First-principles data

Task: estimate the DFT-r2SCAN result for the (001) surface of CaLa2B10O19 (C2) (ending in half a plane of O over O and LaBO2).
Answer: mean surface energy 0.78 J/m², filled surface states above valence top 1.76 eV, empty surface states below conduction bottom 0.62 eV and mean tensile surface stress averaged over directions -0.1 N/m

Task: estimate the DFT-r2SCAN result for the hexagonal TlPdLa (11-21) surface (P-62m, No. 189) (top layer PdTl, then La and, on the other side, top layer 2 Pd, then 2 La).
Answer: mean surface energy 0.89 J/m² and mean tensile surface stress averaged over directions 1.1 N/m

Task: estimate the DFT-r2SCAN result for the (001) surface of AuAl (P21/m) (ending in Al over Au).
Answer: mean surface energy 1.26 J/m² and mean tensile surface stress averaged over directions 0.6 N/m

Q: What does DFT-r2SCAN give for the (10-10) surface of TaMnGe (P-62m) (ending in half a plane of Mn over Ge and, on the other side, ending in half a plane of Mn over TaMnGe)?
A: The mean surface energy is 2.14 J/m² and the mean tensile surface stress averaged over directions is 1.9 N/m.

Task: estimate the DFT-r2SCAN result for the tetragonal RuCuSr2O6 (001) surface (I4/m, No. 87) (top layer O, then 2 Sr and, on the other side, top layer CuRuO4, then O).
Answer: mean surface energy 1.02 J/m² and mean tensile surface stress averaged over directions 0.3 N/m

Task: estimate the DFT-r2SCAN result for the (101) surface of BaRuRhGe2 (I-4m2) (ending in Ge over Rh and, on the other side, ending in Ge over Ru).
Answer: mean surface energy 1.37 J/m² and mean tensile surface stress averaged over directions 0.2 N/m

Task: estimate the r2SCAN+rVV10 result for the tetragonal La4SiAs2 (101) surface (I-42d, No. 122) (top layer As, then LaAs and, on the other side, top layer LaAs, then 2 La).
Answer: mean surface energy 1.10 J/m² and mean tensile surface stress averaged over directions 0.2 N/m

Q: What does DFT-r2SCAN give for the hexagonal PtBa (0001) surface (P63/mmc, No. 194) (top layer Pt, then Ba and, on the other side, top layer Ba, then Pt)?
A: The mean surface energy is 0.80 J/m² and the mean tensile surface stress averaged over directions is 0.7 N/m.